Computed values

a vacant O site with fluorine introduced, located close to where amorphous Al₂O₃ meets the (001) face of bixbyite In₂O₃ (1.9 Å deep in a-Al₂O₃, measured from interface 1) was studied in r²SCAN (remark: one site in one model; includes a wider rearrangement of the stack; a lower structure may be missing; not checked against measurements), where its binding energy (positive if bound) relative to interstitial F 5.2 Å into the amorphous Al2O3 (Fermi level at the VBM of bixbyite In2O3) equals 1.01 eV, its binding energy (positive if bound) relative to interstitial F 5.2 Å into the amorphous Al2O3 (Fermi level at mid-gap of bixbyite In2O3) equals 1.01 eV and its binding energy (positive if bound) relative to interstitial F 5.2 Å into the amorphous Al2O3 (Fermi level at the CBM of bixbyite In2O3) equals 1.01 eV. an O vacancy with added F near the interface of Al2O3 on Al0.25Ga0.75N(0001) (Ga-face (0001) Al₀.₂₅Ga₀.₇₅N/a-Al₂O₃ interface 1, 0.8 Å into the Al₂O₃) was studied in r²SCAN (remark: one site in one model; not checked against measurements), where its binding energy (positive if bound) relative to interstitial F 5.2 Å into the amorphous Al2O3 (Fermi level at the CBM of Al0.25Ga0.75N) equals 0.02 eV.